r2SCAN with HSE06 band edges predicts that Zr-site Co (CoZr) in ordered Hf0.5Zr0.5O2 (Cmmm) (remark: less sure for a partly filled d or f shell; a charge may not be stable; the host's gap may be too narrow; this method missed its lab check) has a (2+/+) CTL above the VBM of 0.70 eV, a (2+/+) CTL below the CBM of 4.60 eV, a (+/0) CTL above the VBM of 0.72 eV and a (+/0) CTL below the CBM of 4.58 eV.

DD-r2SCAN gives the O-O pair (O_N–O_i) in beta-trisilicon tetranitride (lowest-energy structure taken separately for each charge) (remark: not checked against measurements) a (0/-) CTL above the VBM of 1.86 eV, a ∂(ε(0/-1) − E_VBM)/∂P of -7 meV/GPa and a pressure coefficient of EC − ε(0/-1) of 21 meV/GPa.